Simulation summary

- Ru(Me-amd)2 adsorbed on Ru/Si-terminated CsCl-type RuSi(110), Me-amd: N,N'-dimethylacetamidinate: rev-vdW-DF2 smallest bond length between Ru of the adsorbate and Si of the surface 2.27 Å, shortest ruthenium-ruthenium bond from adsorbate to surface 2.78 Å, smallest bond length between N of the adsorbate and Ru of the surface 2.16 Å, ruthenium–nitrogen bond length in the adsorbate 2.07 Å, maximum C-N bond length within the adsorbate 1.48 Å, C-C bond length of the adsorbed species 1.51 Å